Calculated properties

crystal  space group  case  theory  remark  result
monoclinic HfO2  -  hafnium interstitial, charge +2, atom: Hf with 7 O at 2.05 to 2.26 Å, 4.2 Å from the defect  HSE06 ΔSCF on r2SCAN geometries  such values missed their lab check, which had only other elements; the frozen core may make Hf's shifts 10 to 20% too large  ΔBE(Hf 4f) vs. defect-free bulk 0.40 eV
amorphous SiO2 with an amorphous HfO2 overlayer  -  Hf atom (bonded to 6 O at 1.95 to 2.59 Å; 4.6 Å from the defect's centre; 1.7 Å into the amorphous HfO2 from the interface) at interstitial H (charge +1; 1.7 Å into the amorphous SiO2 from the interface) in a stack  HSE06 ΔSCF  atoms' shifts narrowly missed their lab check; one small model of the interface; the frozen core made Hf's shifts 21% too large in test molecules  Hf 4f core-level shift relative to the same atom in the defect-free structure 0.32 eV
HfZrO4  Pc, monoclinic  pair made of an aluminum dopant on a zirconium site and the hydrogen interstitial, polar orthorhombic phase, Hf and Zr in alternate (001) planes, charge -2, atom: Hf with 1 H at 1.99 Å and 7 O at 2.03 to 2.36 Å, 2.0 Å from the defect  HSE06 ΔSCF on r2SCAN geometries  such values missed their lab check, which had only other elements; the frozen core may make Hf's shifts 10 to 20% too large  ΔBE(Hf 4f) vs. defect-free bulk -0.52 eV
amorphous HfO2 on amorphous Al2O3  -  Hf atom (bonded to 1 H at 1.90 Å and 7 O at 2.00 to 2.73 Å; bonded to the added H; 1.1 Å into the amorphous HfO2 from the interface) at interstitial H (charge -1; 0.1 Å into the amorphous HfO2 from the interface) in a stack  PBEsol ΔSCF on HSE06 geometries  atoms' shifts narrowly missed their lab check; one small model of the interface; includes a wider rearrangement of the stack; the frozen core made Hf's shifts 21% too large in test molecules  Hf 4f XPS peak shift toward higher binding energy from the average position inside the amorphous HfO2 before the defect is introduced -0.19 eV; Hf 4f initial-state shift with respect to the average binding energy in the interior of the amorphous HfO2 without the defect -0.22 eV; Hf 4f binding energy shift arising from final-state effects, relative to the average line inside the amorphous HfO2 in the absence of the defect 0.03 eV
orthorhombic-phase (100) Hf0.5Zr0.5O2 on top of a-SiO2  -  Hf atom (bonded to 7 O at 2.04 to 2.23 Å; 6.2 Å from the defect's centre; 4.0 Å into the orthorhombic Hf0.5Zr0.5O2 from the interface) at interstitial H (charge +1; 2.2 Å into the orthorhombic Hf0.5Zr0.5O2 from the interface) in a stack  HSE06 ΔSCF  atoms' shifts narrowly missed their lab check; one small model of the interface; the alloy is an ordered stand-in; the frozen core made Hf's shifts 21% too large in test molecules  core-level Hf 4f binding-energy shift (relative to the mean line inside the orthorhombic Hf0.5Zr0.5O2 without the defect) 0.05 eV
amorphous HfO2 sandwiched between TiN(001) electrodes with 5.2 additional O atoms/nm²  -  Hf atom (bonded to 7 O at 2.04 to 2.27 Å; bonded to the added O; 3.2 Å into the amorphous HfO2 from the electrode's outer plane) at interstitial O (1.5 Å into the amorphous HfO2 from the electrode's outer plane) in a stack  PBEsol ΔSCF on r2SCAN geometries  atoms' shifts narrowly missed their lab check; one small model of the interface; the stack has a lower, rebuilt form; includes a wider rearrangement of the stack; atoms move off their sites; the frozen core made Hf's shifts 21% too large in test molecules  Hf 4f core-level shift relative to the same atom in the defect-free structure -0.17 eV; initial-state part of the defect-induced Hf 4f BE shift (same atom, with vs. without the defect) -0.10 eV; screening part of the defect-induced Hf 4f core-level shift (same atom, with vs. without the defect) -0.07 eV